DFT results

compound & symmetry & theory & result \\
\hline
trigonal CsTlRuCl6 & P312, no. 149 & r2SCAN + spin-orbit coupling & VB spin splitting 93 meV; conduction-band spin splitting Δc 27 meV; CB spin-splitting coefficient α 0.16 eV Å \\
monoclinic ZnPtCl6 & C2, no. 5 & r2SCAN + spin-orbit coupling & VB spin splitting 11 meV; conduction-band spin splitting Δc 1 meV \\
monoclinic Sn2OF5 & C2/m, no. 12 & r2SCAN + spin-orbit coupling & VB spin splitting 0.00 meV; valence-band spin-splitting coefficient α 0.00 eV Å; conduction-band spin splitting Δc 0.00 meV; CB spin-splitting coefficient α 0.00 eV Å \\
Rb2CdPb & Cmcm & r2SCAN + spin-orbit coupling & VB spin splitting 0.00 meV; valence-band spin-splitting coefficient α 0.00 eV Å; conduction-band spin splitting Δc 0.00 meV; CB spin-splitting coefficient α 0.00 eV Å \\
monoclinic C14H15NO & Pc, no. 7 & r2SCAN + spin-orbit coupling & VB spin splitting 0.00 meV; conduction-band spin splitting Δc 0.00 meV \\
hexagonal RbAgSe & P-6m2, no. 187 & r2SCAN + spin-orbit coupling & VB spin splitting 0.00 meV; conduction-band spin splitting Δc 0.00 meV \\
orthorhombic Mg2GaTaN4 & Pmn2_1, no. 31 & r2SCAN + spin-orbit coupling & VB spin splitting 2 meV; conduction-band spin splitting Δc 63 meV \\
NaGe2N3 & Cmc21 & r2SCAN + spin-orbit coupling & VB spin splitting 5 meV; conduction-band spin splitting Δc 0.00 meV \\
Y6CdSi2S14 & P3 & r2SCAN + spin-orbit coupling & VB spin splitting 0.00 meV; conduction-band spin splitting Δc 0.00 meV \\
tetragonal RbInPo2 & I4/mcm, no. 140 & r2SCAN + spin-orbit coupling & VB spin splitting 0.00 meV; valence-band spin-splitting coefficient α 0.00 eV Å; conduction-band spin splitting Δc 0.00 meV; CB spin-splitting coefficient α 0.00 eV Å \\
rhombohedral FrBiO3 & R-3, no. 148 & r2SCAN + spin-orbit coupling & VB spin splitting 0.00 meV; valence-band spin-splitting coefficient α 0.00 eV Å; conduction-band spin splitting Δc 0.00 meV; CB spin-splitting coefficient α 0.00 eV Å \\
LiYNiGe & F-43m & r2SCAN + spin-orbit coupling & VB spin splitting 14 meV; conduction-band spin splitting Δc 0.00 meV \\
triclinic BaWN3 & P1, no. 1 & r2SCAN + spin-orbit coupling & VB spin splitting 35 meV; conduction-band spin splitting Δc 270 meV \\
monoclinic K5BrCl4 & C2/m, no. 12 & r2SCAN + spin-orbit coupling & VB spin splitting 0.00 meV; valence-band spin-splitting coefficient α 0.00 eV Å; conduction-band spin splitting Δc 0.00 meV; CB spin-splitting coefficient α 0.00 eV Å \\
C36H34O2 & P-1 & r2SCAN + spin-orbit coupling & VB spin splitting 0.00 meV; valence-band spin-splitting coefficient α 0.00 eV Å; conduction-band spin splitting Δc 0.00 meV; CB spin-splitting coefficient α 0.00 eV Å \\
C13H9ClN4OS & P-1 & r2SCAN + spin-orbit coupling & VB spin splitting 0.00 meV; valence-band spin-splitting coefficient α 0.00 eV Å; conduction-band spin splitting Δc 0.00 meV; CB spin-splitting coefficient α 0.00 eV Å \\
cubic Cs4CaSn3Cl12 & Im-3m, no. 229 & r2SCAN + spin-orbit coupling & VB spin splitting 0.00 meV; valence-band spin-splitting coefficient α 0.00 eV Å; conduction-band spin-orbit splitting ΔSO 0.42 eV; conduction-band spin splitting Δc 0.00 meV; CB spin-splitting coefficient α 0.00 eV Å \\
triclinic C7H16AgN3O4 & P-1, no. 2 & r2SCAN + spin-orbit coupling & VB spin splitting 0.00 meV; valence-band spin-splitting coefficient α 0.00 eV Å; conduction-band spin splitting Δc 0.00 meV; CB spin-splitting coefficient α 0.00 eV Å \\
anatase HfO2 & - & r2SCAN + spin-orbit coupling & VB spin splitting 0.00 meV; valence-band spin-splitting coefficient α 0.00 eV Å; conduction-band spin splitting Δc 0.00 meV; CB spin-splitting coefficient α 0.00 eV Å \\
monoclinic C15H12Br2O & Cc, no. 9 & r2SCAN + spin-orbit coupling & VB spin splitting 11 meV; valence-band spin-splitting coefficient α 0.11 eV Å; conduction-band spin splitting Δc 1 meV \\
tetragonal Cu15Ta3Nb2S20 & P-42m, no. 111 & r2SCAN + spin-orbit coupling & VB spin splitting 0.00 meV; conduction-band spin splitting Δc 0.00 meV; CB spin-splitting coefficient α 0.07 eV Å \\
orthorhombic La2ZrSe5 & Pnma, no. 62 & r2SCAN + spin-orbit coupling & VB spin splitting 0.00 meV; valence-band spin-splitting coefficient α 0.00 eV Å; conduction-band spin splitting Δc 0.00 meV; CB spin-splitting coefficient α 0.00 eV Å \\
monoclinic KLa2TaO6 & C2/m, no. 12 & r2SCAN + spin-orbit coupling & VB spin splitting 0.00 meV; valence-band spin-splitting coefficient α 0.00 eV Å; conduction-band spin splitting Δc 0.00 meV; CB spin-splitting coefficient α 0.00 eV Å \\
monoclinic SrInF5 & C2/c, no. 15 & r2SCAN + spin-orbit coupling & VB spin splitting 0.00 meV; valence-band spin-splitting coefficient α 0.00 eV Å; conduction-band spin splitting Δc 0.00 meV; CB spin-splitting coefficient α 0.00 eV Å \\